Computed values

formula & case & theory & remark & result \\
\hline
WCl6 adsorbed on bare TiN(100) & coverage 0.86 per nm², intact & vdW-DF2 & the same calculation in r2SCAN+rVV10 missed its lab check; at best metastable, as a reacted form is lower in r2SCAN+rVV10 & E$_{ads}$ (negative for stable adsorption) -3.66 eV \\
CO* on Si-terminated C54-TiSi$_{2}$(111) & - & RPBE//rev-vdW-DF2 & the same calculation in rev-vdW-DF2 missed its lab check & adsorption energy (negative values indicate binding) -0.90 eV; formation energy (gas-phase references: CH$_{4}$, H$_{2}$O, H$_{2}$) 1.82 eV \\
Mn(EtCp)2 adsorbed on bare Cu(111) & coverage 0.67 per nm², intact & r²SCAN+rVV10 & this method missed its lab check & E$_{ads}$ (negative for stable adsorption) -1.25 eV \\
SrCp2 adsorbed on α-cristobalite SiO2(101) with 4.9 single silanols per nm² & coverage 0.61 per nm², intact & r²SCAN+rVV10 & this method missed its lab check & E$_{ads}$ (negative for stable adsorption) -1.70 eV \\
EtNH2 adsorbed on bare anatase TiO2(101) & molecular adsorption, coverage 0.86 nm⁻² & RPBE-D3//r²SCAN+rVV10 & - & E$_{ads}$ (negative for stable adsorption) -1.39 eV \\
(allyl)(cyclopentadienyl)palladium adsorbed on hydroxylated α-Al2O3(0001), with 15.3 bridging OH per nm² & coverage 0.73 per nm², intact & r²SCAN+rVV10 & not checked against measurements & E$_{ads}$ (negative for stable adsorption) -0.88 eV \\
CF3 adsorbed on amorphous HfO2 with 6.7 OH per nm² & coverage 0.84 per nm², intact & ωB97M-V//r²SCAN+rVV10 & not checked against measurements; one small patch, and a learned potential made the glass & E$_{ads}$ (negative for stable adsorption) -0.43 eV \\
cyclo-CH$_{2}$CH$_{2}$CH$_{2}$CH$_{2}$CH$_{2}$CH$_{2}$ adsorbed on Ru(0001) & - & r²SCAN+rVV10//rev-vdW-DF2 & the same calculation in rev-vdW-DF2 missed its lab check & adsorption energy (negative values indicate binding) -0.90 eV; E$_{f}$ (vs. CH$_{4}$(g), H$_{2}$(g)) 3.45 eV \\
tricarbonyl(2,3-dimethylbutadiene)ruthenium adsorbed on bare β-Mo2N(001) & molecular adsorption, coverage 0.69 nm⁻² & rev-vdW-DF2 & the same calculation in r2SCAN+rVV10 missed its lab check; partly dissociated, with a bond stretched by over 18%; the surface is metastable, as it has a lower form & E$_{ads}$ (negative for stable adsorption) -3.47 eV \\
TiCl$_{4}$ adsorbed on H-terminated Ge(100)-(2×1) with one H per dimer atom & molecular adsorption, coverage 0.78 nm⁻² & HSE06-D3//r²SCAN+rVV10 & not checked against measurements & E$_{ads}$ (negative for stable adsorption) -0.64 eV \\
WF6 adsorbed on amorphous Si2N2O with 1.7 NH2, 3.4 OH and 3.4 NH per nm² & coverage 0.85 per nm², intact & HSE06-D3//r²SCAN+rVV10 & not checked against measurements; one small patch, and a learned potential made the glass; the surface is metastable, as it has a lower form; a bond of the surface opens & E$_{ads}$ (negative for stable adsorption) -1.31 eV \\
SiF$_{2}$ on CsCl-type RuSi(110) terminated by both Ru and Si & - & rev-vdW-DF2 & this method missed its lab check & adsorption energy (negative values indicate binding) -2.34 eV; formation energy (gas-phase references: HF, SiH$_{4}$, H$_{2}$) -3.43 eV \\
hexafluoroacetylacetone (enol) adsorbed on bare Rh(111) & coverage 1.01 per nm², intact & r²SCAN+rVV10 & this method missed its lab check & E$_{ads}$ (negative for stable adsorption) -2.51 eV \\
AlMe3 adsorbed on hydroxylated tetragonal SrTiO3(001), SrO-ended, with 3.3 OH that bridge two Sr and 3.3 lattice OH per nm² & molecular adsorption, coverage 0.83 nm⁻² & ωB97M-V//r²SCAN+rVV10 & not checked against measurements; the real surface's reconstruction is left out; counts from the monomer, though the vapour can be largely dimers; the surface is metastable, as it has a lower form; a bond of the surface opens & E$_{ads}$ (negative for stable adsorption) -2.59 eV \\
NH$_{2}$/(2×1)-O/W(110) with half a monolayer of threefold-site O & molecular adsorption, coverage 0.88 nm⁻² & RPA@PBEsol//r²SCAN+rVV10 & not checked against measurements & E$_{ads}$ (negative for stable adsorption) -3.50 eV \\
WF$_{6}$ on the fluorinated rutile SnO$_{2}$(110) surface carrying 4.7 terminal and 4.7 bridging F atoms per nm² & molecular adsorption, coverage 0.78 nm⁻² & rev-vdW-DF2//r²SCAN+rVV10 & not checked against measurements; depends on the slab's thickness & E$_{ads}$ (negative for stable adsorption) -0.23 eV \\
MoO$_{2}$ on Mo(110) & - & rev-vdW-DF2 & this method missed its lab check; some starts fell apart, so it may be short-lived & adsorption energy (negative values indicate binding) -6.36 eV; formation energy w.r.t. Mo(s) + H$_{2}$O(g) + H$_{2}$(g) -2.09 eV \\
F atom adsorbed on bare IrO$_{2}$(110) & adsorbate surface density 0.83 × 10¹⁸ m⁻² & rev-vdW-DF2 & the same calculation in r2SCAN+rVV10 missed its lab check; the thin slab distorts & E$_{ads}$ (negative for stable adsorption) -4.41 eV; ΔE$_{ads}$ relative to ½ F$_{2}$(g) -3.23 eV \\
AlH3(N(CH3)3) adsorbed on Al/Sc-terminated Al3Sc(111) precovered with 16.4 Al per nm² & slab area 1.16 × 10⁻¹⁴ cm² per cell & optB88-vdW//rev-vdW-DF2 & the same calculation in rev-vdW-DF2 missed its lab check on clean surfaces; the surface itself rearranges & adsorption energy (negative values indicate binding) -1.31 eV \\
HfCl$_{4}$ on a free-standing MoSe$_{2}$ monolayer & molecular adsorption, coverage 0.66 nm⁻² & ωB97M-V//r²SCAN+rVV10 & not checked against measurements & E$_{ads}$ (negative for stable adsorption) -0.56 eV \\
trisilylamine adsorbed on bare Cu2O(111) & molecular adsorption, coverage 0.81 nm⁻² & RPBE-D3//r²SCAN+rVV10 & not checked against measurements; partly dissociated, with a bond stretched by over 18%; the surface is metastable, as it has a lower form; at best metastable, as a reacted form is lower in r2SCAN+rVV10 & E$_{ads}$ (negative for stable adsorption) -1.80 eV \\
SO$_{2}$ on an otherwise clean Co(0001) surface & molecular adsorption, coverage 1.19 nm⁻² & r²SCAN+rVV10 & this method missed its lab check & E$_{ads}$ (negative for stable adsorption) -1.82 eV \\
HCHO on Pt(111) & - & r²SCAN+rVV10//rev-vdW-DF2 & the same calculation in rev-vdW-DF2 missed its lab check & adsorption energy (negative values indicate binding) -1.04 eV; formation energy (gas-phase references: CH$_{4}$, H$_{2}$O, H$_{2}$) 1.57 eV \\
HCl adsorbed on β-Si3N4(0001) with 6.0 Si-H and 6.0 NH per nm² & coverage 0.67 per nm², intact & r²SCAN+rVV10 & not checked against measurements & E$_{ads}$ (negative for stable adsorption) -0.34 eV \\
AlCl3 adsorbate on a bare silicon (100) substrate, p(2×2) buckled-dimer surface & coverage 0.85 per nm², intact & ωB97M-V//r²SCAN+rVV10 & the same calculation in r2SCAN+rVV10 missed its lab check; counts from the monomer, though the vapour can be largely dimers & E$_{ads}$ (negative for stable adsorption) -2.37 eV \\
methanol molecule adsorbed on the clean (10$\bar{1}$0) surface of GaN & molecular adsorption, coverage 1.01 nm⁻² & ωB97M-V//r²SCAN+rVV10 & not checked against measurements; at best metastable, as a reacted form is lower in r2SCAN+rVV10 & E$_{ads}$ (negative for stable adsorption) -1.24 eV \\
Si$_{2}$Cl$_{6}$ on clean RuAl(110) & molecular adsorption, coverage 1.00 nm⁻² & vdW-DF2 & the same calculation in r2SCAN+rVV10 missed its lab check; at best metastable, as a reacted form is lower in r2SCAN+rVV10 & E$_{ads}$ (negative for stable adsorption) -0.63 eV \\
SiCl$_{4}$ on OH/H-terminated GaAs(110), one OH per top Ga and one H per top As & molecular adsorption, coverage 0.74 nm⁻² & r²SCAN+rVV10 & not checked against measurements; the surface is metastable, as it has a lower form; at best metastable, as a reacted form is lower in r2SCAN+rVV10 & E$_{ads}$ (negative for stable adsorption) -0.57 eV \\
BCl$_{3}$ adsorption on clean P6_3mc ZnO(10$\bar{1}$0) & molecular adsorption, coverage 0.75 nm⁻² & r²SCAN+rVV10 & not checked against measurements; at best metastable, as a reacted form is lower in r2SCAN+rVV10 & E$_{ads}$ (negative for stable adsorption) -2.63 eV \\
WOCl$_{4}$* on Si-terminated t-WSi$_{2}$(112) & - & r²SCAN+rVV10//rev-vdW-DF2 & the same calculation in rev-vdW-DF2 missed its lab check; some starts fell apart, so it may be short-lived & adsorption energy (negative values indicate binding) -2.55 eV; formation energy (reference phases: W(s), HCl(g), H$_{2}$O(g), H$_{2}$(g)) -3.76 eV \\
SiH$_{2}$Cl$_{2}$ on defective single-layer MoS$_{2}$ (unsupported), with 1 in 16 S sites of the top S layer vacant & molecular adsorption, coverage 0.72 nm⁻² & r²SCAN+rVV10 & not checked against measurements & E$_{ads}$ (negative for stable adsorption) -0.37 eV \\
HF adsorbed on bare NiO(100) & coverage 0.73 per nm², intact & RPBE-D3//r²SCAN+rVV10 & not checked against measurements; no Hubbard U; at best metastable, as a reacted form is lower in r2SCAN+rVV10 & E$_{ads}$ (negative for stable adsorption) -0.45 eV \\